First-principles data

Task: estimate the r2SCAN on HSE06 geometries result for the silicon-vacancy pair ($\mathrm{Si_{B}}$–$\mathrm{V_{N}}$) in c-BN (charge -1, spin 1/2, about C1 symmetry, nucleus: B with 4 N at 1.54 to 1.57 Å, 2.48 Å from the atom with the most spin).
Answer: ¹¹B nuclear quadrupole coupling eQV_zz/h -0.14 MHz and net spin within the atom's Voronoi cell 0.015 electrons